crystal, system, functional, remark, result
gaseous nHexNH2, name: hexylamine, G0W0@ωB97X-D3(BJ)//ωB97X-D3(BJ), not checked against measurements, "binding energy of occupied level 17 (counted from the highest, with levels of like energy grouped) 20.7 eV; binding energy of occupied level 18 (counted from the highest, with levels of like energy grouped) 22.6 eV; binding energy of occupied level 19 (counted from the highest, with levels of like energy grouped) 24.3 eV; binding energy of occupied level 20 (counted from the highest, with levels of like energy grouped) 25.5 eV; binding energy of occupied level 21 (counted from the highest, with levels of like energy grouped) 27.8 eV"
gaseous HiPr-fmd, "name: N,N'-diisopropylformamidine", G0W0@ωB97X-D3(BJ)//ωB97X-D3(BJ), not checked against measurements, "binding energy of occupied level 17 (counted from the highest, with levels of like energy grouped) 20.4 eV; binding energy of occupied level 18 (counted from the highest, with levels of like energy grouped) 22.3 eV; binding energy of occupied level 19 (counted from the highest, with levels of like energy grouped) 24.0 eV; binding energy of occupied level 20 (counted from the highest, with levels of like energy grouped) 24.8 eV; binding energy of occupied level 21 (counted from the highest, with levels of like energy grouped) 27.3 eV; binding energy of occupied level 22 (counted from the highest, with levels of like energy grouped) 29.3 eV"